With RPBE, we obtain for substitutional Cl on Si sites at the (110) twin boundary of MnP-type NiSi (one solute atom per 0.68 nm²) (remark: not checked against measurements; the fracture surfaces are metastable) a Δ(2γ_int) per solute atom in the Rice-Wang model, solute at its most stable site on either fracture surface (negative = embrittling) of -3.65 eV. Calculations on W substituting for Rh at the Σ5 (310)[001] symmetric tilt grain boundary in CsCl-type RhAl (one solute atom per 0.84 nm²) with RPBE (remark: not checked against measurements) yield a change in Griffith work of interfacial separation per solute atom (Rice-Wang, negative if embrittling), solute kept at the site where cleavage finds it of 1.47 eV. Calculations on tantalum at the (10-11)[1-210] symmetric tilt grain boundary in hcp ruthenium (one solute atom per 0.66 nm²) with RPBE (remark: only its sign in r2SCAN was checked against measurements) yield a Δ(2γ_int) per solute atom in the Rice-Wang model, solute at its most stable site on either fracture surface (negative = embrittling) of 0.05 eV. Calculations on interstitial O at the metastable form of the coincidence interface of Al-terminated θ-CuAl2(001) with Ta-terminated WC-type TaN(0001) (one solute atom per 1.08 nm², matched at 3:15 surface cells, rotated by 15°, TaN strained by 0.1% and -3.7%) with DFT (PBEsol) (remark: the same calculation in r2SCAN missed its lab check; an idealized interface, with no sites tried inside the TaN; the clean interface may be only metastable; the conductor would break within itself first; the fracture surfaces are metastable) yield a Rice-Wang ΔW_sep per solute, solute retained on the cleaved CuAl2 surface (< 0 embrittling) of -0.43 eV.